Computed values

formula; symmetry; case; theory; result
Sc5Ge2; Ibam; -; r2SCAN meta-GGA; "D_calc 4.22 g/cc; E_compound − E_competing phases 127 meV atom⁻¹; cohesive energy per atom 4.56 eV/atom; density of states at the Fermi level 0.75 per eV per atom"
Li4Mn8Fe3AlO16; Pmmm; -; r2SCAN+U; "D_calc 4.84 g/cc; E_compound − E_competing phases 40 meV atom⁻¹; density of states at the Fermi level 0.13 per eV per atom"
Nd2EuVSe6; P21212; -; r2SCAN meta-GGA; "D_calc 6.44 g/cc; E_compound − E_competing phases 38 meV atom⁻¹; density of states at the Fermi level 0.56 per eV per atom"
hexagonal U₂Nb; P6₃/mmc, no. 194; no spin; r2SCAN meta-GGA; "D_calc 16.22 g/cc; cohesive energy per atom 5.83 eV/atom; density of states at the Fermi level 1.235 per eV per atom"
monoclinic Mn₂VS₃; Cm, no. 8; -; r2SCAN+rVV10; "D_calc 3.74 g/cc; E_compound − E_competing phases 104 meV atom⁻¹; cohesive energy per atom 4.59 eV/atom"
tetragonal TiGeO₄; I4₁/a, no. 88; -; r2SCAN meta-GGA; "D_calc 5.39 g/cc; E_compound − E_competing phases 115 meV atom⁻¹; cohesive energy per atom 5.78 eV/atom"
trigonal NaCo₂F₆; P312, no. 149; -; r2SCAN+U; "D_calc 4.04 g/cc; E_compound − E_competing phases 59 meV atom⁻¹"
hexagonal AlNbN₂; P6₃/mmc, no. 194; -; r2SCAN meta-GGA; "D_calc 6.50 g/cc; E_compound − E_competing phases 89 meV atom⁻¹; cohesive energy per atom 6.30 eV/atom"